Simulation summary

Cs4HgP2 in R-3m, rhombohedral, (11-20) face, slab thickness = 12.2 Å by r²SCAN => EA 1.36 eV
Sn2Ge2TeSe3 in Cm, monoclinic by GGA-PBEsol => volume per atom 25.1 Å^3/atom
Y2Ir3GaSi4 in C222, Pb substituting for Si (site 3 of 3), 1 in 12 by MACE-MPA-0 (machine-learned potential) => substitution energy 1.66 eV
Na2SrCoO4 in I-4, tetragonal, (100) face, slab thickness = 8.5 Å by r²SCAN => calculated Eg 0.18 eV
spinel MgIn2Se4, Sb at the Se position, with 12.5% antimony by MS0 => calculated maximum gap around the Fermi energy 0.425 eV, calculated highest occupied to lowest unoccupied eigenvalue gap 0.000 eV
HfRuPtSi2 in I-4m2, tetragonal, neutral Ru on the Pt site, supercell size: 45 atoms by HSE => density of states N(E) averaged over approximately EF ± 0.4 eV 0.299 states/eV per atom
Al2CS in I-42d, tetragonal, (110) face, slab thickness = 7.1 Å by HSE => VBM depth below vacuum 5.71 eV
Cu3Sn in P63/mmc, hexagonal, (11-20) face, slab thickness = 5.5 Å by HSE => density of states N(E) averaged over approximately EF ± 0.2 eV 0.280 states/eV per atom
Ti2NbIn in P4/mmm, (110) surface, 7.1 Å film by GGA-PBEsol => work function 4.42 eV
MgLaPt4Al2 in R-3m, neutral Pt interstitial, 32-atom cell by r²SCAN => greatest distance moved by any host atom 0.376 Å
PtAlO4 in I41md by GGA-PBEsol (remark: doubtful: the average over energy may be far from the value at the Fermi level itself, and can even change the other way) => density of states N(E) averaged over approximately EF ± 0.4 eV 0.445 states/eV per atom
TiNbSe in P4/nmm, tetragonal, 2D sheet, thickness 1 layer by rVV10 => cleavage energy 0.56 J/m2
ScZr2Fe in P4mm, Ta substituting for Zr (13-fold site), 1 in 16 by HISS => density of states N(E) averaged over approximately EF ± 0.4 eV 0.471 states/eV per atom
Cs2CeCl6 in Fm-3m, cubic, (111) face, slab thickness = 12.2 Å by HSE => surface energy per unit area 0.04 J/m2
Fe2Mo in P63/mmc, hexagonal by HSE => calculated Eg 0.00 eV
Ca4ZnAl in P4/mmm, tetragonal, (110) face, slab thickness = 10.4 Å by GGA-PBEsol (remark: doubtful) => density of states N(E) averaged over approximately EF ± 0.2 eV 0.855 states/eV per atom
MgLa2GeO6 in R-3, rhombohedral, Ir at the Mg position, site fraction 1/4 by MACE-MPA-0 (machine-learned potential) => substitution energy 6.41 eV
YGaN2 in P3m1, trigonal by r²SCAN (remark: doubtful) => harmonic mean of the directional hole effective masses 1.649 m₀
Ge2Si3 in I-4m2, As substituting for Si (site 2 of 3), 1 in 18 by r2SCAN+rVV10 => calculated maximum gap around the Fermi energy 0.491 eV, calculated highest occupied to lowest unoccupied eigenvalue gap 0.000 eV
CaMn2SnO6 in R3, rhombohedral, Co at the Mn position (site 2 of 2), site fraction 1/8 by r2SCAN+rVV10 => M_tot per cell 30 μ_B, maximum local spin moment 4.059 μ_B
Ir5GaAl4 in P4/mmm, tetragonal, neutral Al monovacancy (site 2 of 2), relative to the pure elements, supercell of 40 atoms by DFT-LDA (remark: doubtful: it includes the strain energy of another functional's geometry) => E_form 2.07 eV
YbCdGe in P31m, trigonal, Hg at the Cd position, site fraction 1/9 by HSE (remark: doubtful: it includes the strain energy of another functional's geometry) => substitution energy 0.11 eV
US2O9 in P-1, triclinic, neutral O monovacancy (site 4 of 9), relative to the pure elements, supercell of 24 atoms by GGA-PBEsol => E_form 2.35 eV
La2Co3RuGe4 in C222, orthorhombic, Rh at the Co position (site 2 of 3), site fraction 1/9 by PET-OMat-S (machine-learned potential) => substitution energy -0.79 eV
Ti2Ru3RhAl2 in Pmm2, orthorhombic, neutral Rh monovacancy, relative to the pure elements, supercell of 32 atoms by r²SCAN => E_form 2.97 eV
Ti5Ru4Zn in P4/mmm, tetragonal, (110) face, slab thickness = 8.6 Å by r²SCAN => average nearest-neighbor distance 2.570 Å, height difference between the highest and lowest nuclei in the film 6.636 Å, closest atom–atom distance 2.475 Å
Ca2Zn7Al in P-4m2, tetragonal, neutral Ca monovacancy, supercell size: 30 atoms by DFT-LDA => density of states N(E) averaged over approximately EF ± 0.4 eV 0.491 states/eV per atom
MgZnO2 in I41/amd, (001) surface, 10.6 Å film by GGA-PBEsol => EA 3.15 eV
1T-TiTe2 in P-3m1, trigonal, Se at the Te position, site fraction 1/18 by r2SCAN+D3(BJ) => lattice parameter a 3.764 Å, unit cell dimension c 6.549 Å, mean dopant–neighbour distance over the 3 closest atoms 2.547 Å, relative change in volume per atom -0.798 %
CuTa2O6 in P-1 by MVS => net magnetization 0.11 Bohr magnetons per atom
Li3NbO4 in I-43m, cubic, P at the O position (next to 5 Li and 1 Nb), site fraction 1/16 by GGA-PBEsol => calculated highest occupied to lowest unoccupied eigenvalue gap 0.516 eV
D022 TiAl3 in I4/mmm, tetragonal by r²SCAN => lattice parameter a 3.825 Å, unit cell dimension c 8.557 Å [experiment: a = 3.85, c = 8.6 Å (TiAl3 type (DO22))]